Simulation summary

r²SCAN+rVV10 gives SiH<sub>3</sub>(NiPr<sub>2</sub>) adsorbed on Mo(110)-(2×1)-O with 0.5 ML O in threefold hollows (coverage 0.89 per nm², intact) (remark: at best metastable, as a reacted form is lower in r2SCAN+rVV10) a q<sub>ads</sub> (Bader, net) of 0.14 e and a Δφ upon adsorption of -1.01 eV.
rev-vdW-DF2 predicts that Ru(cyclo[C(CH(CH2)(CH3))CHCHC(CH3)CHCH]) adsorbed on Ru(10-15) has a total net Bader charge summed over the adsorbate atoms of -0.39 e, a ΔΦ<sub>ads</sub> at an area of 1.69 nm² per adsorbate of -0.70 eV and a top harmonic vibrational frequency of the adsorbed species of 3080 cm-1.
rev-vdW-DF2 gives cyclo[C(CH2CH3)(Si)CHCHCHCH] adsorbed on Si-terminated NiSi2(111) a total net Bader charge summed over the adsorbate atoms of -0.94 e, a ΔΦ<sub>ads</sub> at an area of 1.15 nm² per adsorbate of -0.50 eV and a top harmonic vibrational frequency of the adsorbed species of 3090 cm-1.
rev-vdW-DF2 gives cyclo[CH2CH2CH2CHCHCH] adsorbed on Cu(111) a total net Bader charge summed over the adsorbate atoms of -0.20 e, a ΔΦ<sub>ads</sub> at an area of 0.9 nm² per adsorbate of -0.93 eV and a top harmonic vibrational frequency of the adsorbed species of 3027 cm-1.
rev-vdW-DF2 gives OH adsorbed on Ir(111) precovered with 1.9 (MeCp) per nm² (1.61 nm² cell) a total net Bader charge summed over the adsorbate atoms of -0.48 e, a work function shift upon adsorption of 0.10 eV and a top harmonic vibrational frequency of the adsorbed species of 3594 cm-1.
rev-vdW-DF2 predicts that PF3 adsorbed on Rh(111) precovered with 2.0 CN per nm² (1.01 nm² cell) has a total net Bader charge summed over the adsorbate atoms of 0.11 e, a work function shift upon adsorption of -0.01 eV and a top harmonic vibrational frequency of the adsorbed species of 834 cm-1.
r²SCAN+rVV10 predicts that α-cristobalite SiO<sub>2</sub>(101) (4.9 single silanols per nm²) with adsorbed Pt(PF<sub>3</sub>)<sub>4</sub> (coverage 0.61 per nm², intact) has a q<sub>ads</sub> (Bader, net) of -0.02 e and an E<sub>vac</sub>(after adsorption) − E<sub>vac</sub>(before adsorption) of 0.01 eV.
r²SCAN+rVV10 predicts that C<sub>2</sub>H<sub>4</sub> on mono-Cl-terminated Si(100)-(2×1), both dimer atoms carrying one Cl each (coverage 0.85 per nm², intact) (remark: at best metastable, as a reacted form is lower in r2SCAN+rVV10) has a q<sub>ads</sub> (Bader, net) of 0.00 e and an E<sub>vac</sub>(after adsorption) − E<sub>vac</sub>(before adsorption) of -0.03 eV.